| Crystal | Symmetry | Theory | net magnetization [μ_B/atom] |
|---|---|---|---|
| CuZnFeF6 | P42nm | r²SCAN | 0.6 |
| Pb3V2Ge4O14 | P321, #150 | PBE+U | 0.2 |
| RuFe2Ni | P4/mmm | TPSS | 1.8 |
| SnReSe4 | P2/m, #10 | LDA | 0.0 |